Computed values

Formula  Symmetry  Case  Method  Remark  Formation energy [eV]
YPd5Ga  P4/mmm  neutral native Ga interstitial, 28-site supercell, all Δμ = 0 relative to the elemental phases  r2SCAN+D3(BJ)  -  -1.99
Zr3Ti3NiSb2  P31m  neutral Ti vacancy, 27-site supercell, all Δμ = 0 relative to the elemental phases  PET-OMat-S (machine-learned potential)  -  2.30
ordered W0.5Mo0.5Se2  R3m  neutral W-on-Mo antisite defect, 24-site supercell, all Δμ = 0 relative to the elemental phases  rVV10  -  0.39
Sn5Ge3Si4  P1  neutral Ge vacancy (next to 2 Si and 2 Sn), 24-site supercell, all Δμ = 0 relative to the elemental phases  MACE-MPA-0 (machine-learned potential)  -  0.60
LaScZn2  P4/mmm  neutral O in an interstitial position, 32-site supercell, all Δμ = 0 relative to the elemental phases  DFT-PBEsol  -  -4.47
VMoNbS6  -  neutral S vacancy (next to 2 Mo and 1 V) in a sheet, 27-site supercell, all Δμ = 0 relative to the elemental phases  DFT-HSE06  doubtful: it includes the strain energy of another functional's geometry  2.65
Pd5Ag  P4/mmm  neutral Pd vacancy (site 3 of 3), 54-atom cell, Pd-rich growth conditions  MACE-MPA-0 (machine-learned potential)  -  1.25
SrAu6Ga4  P-6m2  neutral Ga vacancy (8-fold site), 33-atom cell, from the pure elements  DFT-HSE06  doubtful: it includes the strain energy of another functional's geometry  1.18